First-principles data

At the SevenNet-l3i5 (machine-learned potential) level, a substitutional cadmium impurity at the copper site (4-fold site) in paramelaconite (Cu4O3) (1-in-16 replacement) shows a substitution energy of -0.5 eV.
According to mBEEF, YPdAl5 (P4/mmm) has a density of states within about 0.4 eV of the Fermi level of 0.294 states/eV per atom.
According to r²SCAN, K substituting for La in LaIr3Pt2 (P6/mmm) (1 in 6) has a lattice constant a of 5.366 Å, a lattice constant c of 4.340 Å, a mean distance from the doped site to its 18 nearest neighbours of 3.334 Å and a change in volume per atom of -0.124 %.
According to rev-vdW-DF2, a substitutional tellurium impurity at the sulfur site (site 2 of 2) in ordered HfS0.8Se1.2 (P-1) (1-in-8 replacement) has a substitution energy of 1.5 eV.
At the PBEsol+DMFT level, CrGaF4 (C2/c) shows a largest lasting moment of a d shell in the paramagnet of 2.946 μB and a largest instantaneous moment of a d shell of 3.025 μB.
According to PBEsol, a neutral missing strontium atom (site 1 of 2) in Sr3TaTi2O9 (P-3m1) (cell size N_atoms = 30) has a density of states within about 0.4 eV of the Fermi level of 0.000 states/eV per atom.
According to r²SCAN, a neutral H interstitial in KAcCl4 (P4/mmm) (24-atom cell) has a largest shift of a host atom of 0.015 Å.
At the r²SCAN level, a substitutional chromium impurity at the nickel site in NiSi2 (Fm-3m) (1-in-16 replacement) (remark: doubtful) shows a substitution energy of 0.7 eV.
According to r²SCAN, Nb2B3 (Cmcm) has a lattice constant a of 3.309 Å, a lattice constant b of 19.49 Å and a lattice constant c of 3.128 Å.
At the r²SCAN level, Sc3Zr (P63/mmc) shows a lattice constant a of 6.606 Å, a lattice constant c of 5.144 Å, a density of 3.862 g/cm³, a mean distance to the nearest neighbour of 3.185 Å and a shortest distance between two atoms of 3.185 Å.
According to PBEsol, a substitutional tin impurity at the scandium site in thortveitite-type Sc2Ge2O7 (1-in-6 replacement) has a substitution energy of 6.2 eV.
According to GW (G0W0 from PBEsol), YMoN3 (Pmc21) has a calculated band gap of 1.9 eV.
According to r²SCAN, BaZnO2 (Cmcm) has an energy of formation of -2.3 eV per atom.
At the PBEsol level, the MnNi5 (10-10) surface (P-62m) (d_slab = 11.1 Å) shows a density of states within about 0.2 eV of the Fermi level of 1.560 states/eV per atom, a spin polarisation near the Fermi level of -46.64 % and a largest spin moment on one atom of 3.085 μB.
According to LDA (VWN), the MgSc3In (010) surface (Cmcm) (d_slab = 10.3 Å) (remark: doubtful: it includes the strain energy of another functional's geometry) has a surface energy of 1.5 J/m².
According to LDA, Rh3Al (P4/mbm) has a density of states within about 0.4 eV of the Fermi level of 0.879 states/eV per atom.